First-principles data

formula  symmetry  system  theory  remark  formation energy [eV per atom]
K₂Na₂PoTe  P4mm  1 + 1 superlattice  DFT (r2SCAN)  -  -1.1
WRh₂Ni  Amm2  -  DFT (r2SCAN)  -  -0.2
Hf₂AgN  P6₃/mmc  -  r²SCAN+SOC  -  -0.9
Co₄Mn₂GaSi  P4/nmm  2 + 2 superlattice  DFT-PBEsol  -  -0.4
ZnAsP  R3m  -  hybrid DFT (HSE06)  doubtful: it includes the strain energy of another functional's geometry  0.2
Sr₂Cu₂AlGaN₂  P2₁/m  2 + 2 superlattice  PBEsol+D3(BJ)-ATM  -  -0.5
HfTe2  P63mc  -  optB86b-vdW  doubtful: it includes the strain energy of another functional's geometry  -0.8
MoCo₃Pt₄  I4/mmm  -  PET-OMat-S (machine-learned potential)  -  -0.1
SrLiCuO₂  P4̄m2  2 + 2 superlattice  hybrid DFT (HSE06)  -  -1.8
NaAlTe2  P-3m1  -  hybrid DFT (HSE06)  doubtful: it includes the strain energy of another functional's geometry  -0.7
Sc₄Fe₄Si₃Ge  Pm  -  DFT (r2SCAN)  doubtful: a missing or small moment may come from starting with too little spin, or none  -0.5
HfMn₂P₂  I4/mmm  -  PET-OMat-S (machine-learned potential)  -  -0.8
Li₂TiCrSe₄  P2/m  -  DFT (LDA)  doubtful: it includes the strain energy of another functional's geometry  -0.9
HfTi2AlN  Cmcm  -  PET-OMat-S (machine-learned potential)  -  -1.0
Ti₂CdAu  P4mm  1 + 1 superlattice  DFT-PBEsol  -  -0.3
HfNi₄Ag  F4̄3m  -  hybrid DFT (HSE06)  -  -0.2
cubic BaNbO₃  -  -  RPA@r²SCAN  -  -3.1
TiZnGa  P6₃/mmc  -  DFT (r2SCAN)  -  -0.4
Sr₄SbBiO  I4mm  -  MACE-MPA-0 (machine-learned potential)  -  -1.6
CrFeIr₆  P4/mmm  1 + 1 superlattice  SCAN  doubtful: it includes the strain energy of another functional's geometry  -0.2
ZrVPt₄Ga₂  P3̄m1  2 + 2 superlattice  PET-OMat-S (machine-learned potential)  -  -0.7
ScSbIn₂O₆  R3  2 + 2 superlattice  vdW-DF-cx  -  -2.1
YTaN₂  P6₃/mmc  -  TM  doubtful: it includes the strain energy of another functional's geometry  -1.6
ZrIr2Si  Cmcm  -  DFT (r2SCAN)  -  -1.0
AgAuGa2S4  P2221  2 + 2 superlattice  DFT (r2SCAN)  -  -0.5
Y₃GaC  Pm3̄m  -  DFT-PBEsol  -  -0.5
Nb₆TeS  Pm3̄  1 + 1 superlattice  AM05  -  -0.2
Ta₅V₅Ru₂  Pmma  2 + 2 superlattice  r²SCAN+SOC  doubtful: it includes the strain energy of another functional's geometry  -0.2
NbAu₄Ag  P4/mmm  -  DFT-PBEsol  -  -0.1
Zr₂Ti₂IrCu  P4/mmm  1 + 1 superlattice  DFT-PBEsol  -  -0.4
GaAlO₂  R3̄m  -  SevenNet-l3i5 (machine-learned potential)  -  -2.2
Cu₃In  I4/mmm  -  PET-OMAD-S (machine-learned potential)  -  0.0